First-principles data

* In2BiSbS6 in Pmn21, +1.5% biaxial strain in the (100) plane, other dimensions held: r2SCAN (remark: without LO-TO splitting) top zone-centre optical mode 326 cm⁻¹
* V₂TaSi₆ in C222: PBEsol (remark: without LO-TO splitting) top zone-centre optical mode 440 cm⁻¹
* PtAl6 in C2/m: PBEsol (remark: without LO-TO splitting) top zone-centre optical mode 365 cm⁻¹
* Ti2TaCu3 in P2/m: PBEsol (remark: without LO-TO splitting) top zone-centre optical mode 239 cm⁻¹
* Pt₂WSe₄Te₂ in C2/m: r²SCAN+rVV10 (remark: without LO-TO splitting) top zone-centre optical mode 208 cm⁻¹
* AlLaPAs in R3m: MACE-MPA-0+D3(BJ) (machine-learned potential) (remark: without LO-TO splitting) top zone-centre optical mode 399 cm⁻¹
* Rb₄SeTe in R-3m, -3.6% biaxial strain in the (11-20) plane, other dimensions held: PBEsol (remark: without LO-TO splitting) top zone-centre optical mode 119 cm⁻¹
* PdSr₂ in I4/mmm: MACE-MPA-0 (machine-learned potential) (remark: without LO-TO splitting) top zone-centre optical mode 119 cm⁻¹